{"formula": "MoOCl4 adsorbate on a bare α-Al2O3(0001) slab", "case": "undissociated, 0.73 molecules/nm²", "xc": "RPA@PBEsol//r2SCAN+rVV10", "remark": "not checked against measurements; partly dissociated, with a bond stretched by over 18%; a bond of the surface opens", "adsorption energy E_ads (negative = exothermic) [eV]": -2.34}
{"formula": "reaction MoH2Cp2* + H* → MoHCp2* + H2* on Mo(111)", "xc": "harmonic transition-state theory on r2SCAN+rVV10//rev-vdW-DF2", "remark": "the same calculation in rev-vdW-DF2 missed its lab check on barriers; the barrier may be far too high, as the path may not begin at the reactant's lowest pose", "log10(kf/s⁻¹) at 200 °C, per site at unit coverages": -2.9, "log10(kf/s⁻¹) at 300 °C, per site at unit coverages": -0.1, "log10(kf/s⁻¹) at 400 °C, per site at unit coverages": 1.9, "common logarithm of the rate constant of the back reaction in s⁻¹ per site, at 300 °C and unit coverages": -5.8}
{"formula": "reaction C2H5* → C2H4* + H* on Si-terminated ZrSi2(021) (axes c < a < b)", "xc": "harmonic transition-state theory on RPBE//rev-vdW-DF2", "log10 of the forward rate coefficient in s⁻¹ at 200 °C": -4.3, "log10 of the forward rate coefficient in s⁻¹ at 300 °C": -1.4, "log10 of the forward rate coefficient in s⁻¹ at 400 °C": 0.7, "common logarithm of the rate constant of the back reaction in s⁻¹ per site, at 300 °C and unit coverages": 2.3}
{"formula": "free-standing slab model of the anatase (I41/amd) TiO2 (100) surface containing 8 cation layers", "case": "2×1 slab, coverage of 2 H2O per 72 Å² on each face", "xc": "r2SCAN+rVV10", "remark": "not checked against measurements", "⟨M–O⟩ bond length of 2-coordinated surface O atoms [Å]": 1.84, "mean Bader charge qB of μ_2-O at the surface [e]": -1.06, "⟨M–O⟩ bond length of 3-coordinated surface O atoms [Å]": 1.97, "mean Bader charge qB of μ_3-O at the surface [e]": -1.22, "⟨dM–OH⟩ for 1-coordinate surface OH [Å]": 1.83, "net Bader charge averaged over surface OH units each bonded to 1 metal ion [e]": -0.54}
{"formula": "an O vacancy near the interface of amorphous HfO2 on amorphous InGa3Zn2O8", "case": "6.3 Å into the amorphous InGa3Zn2O8 from interface 2, at a site bonded to 3 Ga + 1 Zn", "xc": "hybrid DFT (HSE06)", "remark": "one site in one model", "net spin magnetic moment in charge state +1 [μB]": 1, "shortest Ga–Ga internuclear distance across the vacancy with defect charge q = +1 [Å]": 2.82, "max. Hirshfeld spin per atom (Ga, q = +1) [μB]": 0.30}
{"formula": "bare, unpassivated (110) NiAl", "case": "W atom (bonded to 6 F, and to Ni of the surface) of intact adsorbed WF6, surface concentration Γ = 1.08 nm⁻²", "xc": "r2SCAN+rVV10", "remark": "partly dissociated, with a bond stretched by over 18%; may be in another magnetic state; at best metastable, as a reacted form is lower", "distance from W to its nearest bonded F neighbour [Å]": 1.85, "maximum bond distance r_max(W–F) [Å]": 2.18, "W(adsorbate)-Ni(surface) bond distance [Å]": 2.41, "Δz above the uppermost heavy atom of the adsorbate-free surface [Å]": 2.1}
{"formula": "the reaction RuF5* + AlCl3* → AlCl3F* + RuF4* on Al-terminated RuAl(100)", "xc": "rev-vdW-DF2", "remark": "this method missed its lab check", "reaction barrier referenced to the separately adsorbed reactants [eV]": 0.63}
{"formula": "thermal-mode ALD Ru on Ru(0001) (precursor: RuH2(PF3)4, co-reactant: HCOOH)", "case": "doses: 10 Pa for 2 s then 100 Pa for 10 s, with 5 s purges", "xc": "a mean-field microkinetic model on r2SCAN+rVV10//rev-vdW-DF2 (worse than guessing on published processes)", "remark": "this model missed its lab check; unlimited, CVD-like growth from an endless supply of gas; the precursor alone deposits more if its residues can form a compound", "net growth per cycle (GPC) of Ru at 400 °C [atoms/nm²]": 0.38}
{"formula": "CH3C adlayer on the Si-terminated HfSi(210) surface (b < c < a)", "case": "surface cell area 1.07 nm²", "xc": "rev-vdW-DF2", "φ (coverage 8.4 nm⁻²) [eV]": 3.62, "Bader net charge per adsorbed species (mean) at 8.4/nm² [e]": -1.50, "φ (coverage 9.4 nm⁻²) [eV]": 3.71, "Bader net charge per adsorbed species (mean) at 9.4/nm² [e]": -1.48, "φ (coverage 10.3 nm⁻²) [eV]": 3.64, "Bader net charge per adsorbed species (mean) at 10.3/nm² [e]": -1.49}
{"formula": "one Cu atom on free-standing monolayer h-BN with a four-atom hole (one N and its three neighbours) whose 6 rim atoms each carry one H", "xc": "rev-vdW-DF2 on r2SCAN+rVV10 geometries", "remark": "not checked against measurements", "energy barrier for passing through the monolayer from the landing site [eV]": 0.69}
{"formula": "borophosphosilicate glass with three B and two P to 14 Si (modelled as Si28B6P4O75)", "case": "one Ne atom, at one cell's lowest site, centred 2.86 Å from the nearest atom of the undisturbed glass, closest contact Ne to O 2.88 Å", "xc": "PBE0-D3(BJ) on r2SCAN+rVV10 geometries", "remark": "not checked against measurements; the glass is a bond-switching model", "E_sol (vs. free gas, < 0 if bound) [eV]": -0.08}
{"formula": "HfZrO4", "sg": "Pc", "case": "Cu on Hf's site, polar orthorhombic phase, Hf and Zr in alternate (001) planes, charge 0, spin 3/2, about C1 symmetry, nucleus: Zr with 7 O at 2.03 to 2.29 Å, 3.62 Å from the atom with the most spin", "xc": "DD-PBE0 on HSE06 geometries", "remark": "a lower, rearranged state exists", "net unpaired spin inside the atomic Voronoi polyhedron [electrons]": 0.005}